anatase TiO2 (I41/amd) containing 9.1×10²⁰ cm⁻³ substitutional Sb on Ti sites (3.12% site fraction) (regularly spaced neutral dopants, constrained to the pristine r2SCAN cell, no SO coupling) was studied in TASK on r2SCAN geometries (remark: the same calculation in HSE06 missed its lab check), where its calculated change in the band gap (undoped host with as many electrons in jellium) equals 0.050 eV, its optical effective mass (undoped host with as many electrons in jellium) equals 0.910 m_e and its unscreened plasma energy (undoped host with as many electrons in jellium) equals 1.18 eV.
Within DFT-r2SCAN, cubic BN (F-43m) with a 6.25% Se fraction on the N sublattice (5.3×10²¹ cm⁻³) (regularly spaced neutral dopants, constrained to the pristine r2SCAN cell, no SO coupling) (remark: the same calculation in HSE06 missed its lab check) is found to have a calculated change in the band gap (undoped host with as many electrons in jellium) of -0.047 eV, an optical effective mass (undoped host with as many electrons in jellium) of 0.478 m_e and a unscreened plasma energy (undoped host with as many electrons in jellium) of 3.91 eV.
Within DFT-r2SCAN, anatase TiO2 (I41/amd) with Sb on 6.25% of the Ti sites (1.8×10²¹ cm⁻³) (periodic array of neutral dopants, at the undoped r2SCAN lattice, no spin-orbit coupling) (remark: the same calculation in HSE06 missed its lab check) is found to have a calculated change in the band gap (undoped host with as many electrons in jellium) of 0.085 eV, an optical effective mass (undoped host with as many electrons in jellium) of 1.11 m_e and a unscreened plasma energy (undoped host with as many electrons in jellium) of 1.51 eV.
Zn2SnO4 (P4122) with Sb on 6.25% of the Zn sites (1.5×10²¹ cm⁻³) (periodic array of neutral dopants, site beside 4 O, at the undoped r2SCAN lattice, site symmetry 2, no spin-orbit coupling) was studied in DFT-r2SCAN (remark: the same calculation in HSE06 missed its lab check), where its calculated change in the band gap (undoped host with as many electrons in jellium) equals -0.021 eV, its rise of the absorption edge (undoped host with as many electrons in jellium) equals 1.362 eV, its optical effective mass (undoped host with as many electrons in jellium) equals 0.469 m_e and its unscreened plasma energy (undoped host with as many electrons in jellium) equals 2.13 eV.